## MgZnSe<sub>2</sub> in P-4m2, substitutional Si on the Zn site, ordered alloy
DD-RSH-CAM results
d<sub>min</sub>(Si–Se), q = +2: 2.28 Å
distance of the Si atom from the lattice site, charge +2: 0.01 Å
d<sub>min</sub>(Si–Se), q = 0: 2.38 Å
distance of the Si atom from the lattice site, charge 0: 1.59 Å